First-principles data

| Compound | Case | Functional | Remark | Result |
|---|---|---|---|---|
| oxygen-deficient In-doped rutile TiO₂ (2 Ti-site In and 1 O vacancy in 16 f.u.) | most stable configuration found, fully relaxed cell, P1 symmetry | DFT (PBEsol) | not checked against measurements; the rutile cell can't hold a distortion that may lower it | lowest zone-center optical phonon (47-atom cell, no LO-TO splitting) 64 cm-1; highest zone-center optical phonon (47-atom cell, no LO-TO splitting) 830 cm-1 |
| SrZrO₃ perovskite with 1 Mg on Zr sites and 1 oxygen vacancy per 8 f.u. | most stable configuration found, fully relaxed cell, P1 symmetry | DFT (PBEsol) | not checked against measurements | lowest zone-center optical phonon (39-atom cell, no LO-TO splitting) 60 cm-1; highest zone-center optical phonon (39-atom cell, no LO-TO splitting) 806 cm-1 |
| Ruddlesden-Popper Sr₅Ti₄O₁₃ with 4 Sr replaced by Ca per 2 formula units | most stable configuration found, fully relaxed cell, C2221 symmetry | DFT (PBEsol) | not checked against measurements | lowest zone-center optical phonon (44-atom cell, no LO-TO splitting) 31 cm-1; highest zone-center optical phonon (44-atom cell, no LO-TO splitting) 815 cm-1 |
| Ruddlesden-Popper phase Ba₅Zr₄O₁₃ | C2/c phase, no external stress | DFT (PBEsol) | not checked against measurements; its symmetry isn't settled | lowest zone-center optical phonon (44-atom cell, no LO-TO splitting) 14 cm-1; highest zone-center optical phonon (44-atom cell, no LO-TO splitting) 785 cm-1 |
| perovskite SrHfO₃ with 1 In_Hf and 1 Nb_Hf substitutions in 8 formula units | lowest-energy config. found, stress = 0, SG P1̄ | DFT (PBEsol) | not checked against measurements | lowest zone-center optical phonon (40-atom cell, no LO-TO splitting) 64 cm-1; highest zone-center optical phonon (40-atom cell, no LO-TO splitting) 804 cm-1 |
| perovskite SrZrO₃ with 1 Sc_Zr and 1 Ta_Zr substitutions in 8 formula units | lowest-energy config. found, stress = 0, SG P1̄ | DFT (PBEsol) | not checked against measurements; its force constants are noisier than usual | lowest zone-center optical phonon (40-atom cell, no LO-TO splitting) 69 cm-1; highest zone-center optical phonon (40-atom cell, no LO-TO splitting) 797 cm-1 |
| perovskite-phase BaTiO₃ with 1 scandium substituted for titanium and 1 hydrogen interstitial for every 8 formula units | most stable configuration found, fully relaxed cell, P1 symmetry | DFT (PBEsol) | not checked against measurements | lowest zone-center optical phonon (41-atom cell, no LO-TO splitting) 90 cm-1; highest zone-center optical phonon (41-atom cell, no LO-TO splitting) 3061 cm-1 |
| Ruddlesden-Popper phase Ba₄Hf₃O₁₀ | (001) film, 0% epitaxial strain, I4/mmm structure | DFT (PBEsol) | not checked against measurements; its symmetry isn't settled | lowest zone-center optical phonon (34-atom cell, no LO-TO splitting) 21 cm-1; highest zone-center optical phonon (34-atom cell, no LO-TO splitting) 813 cm-1 |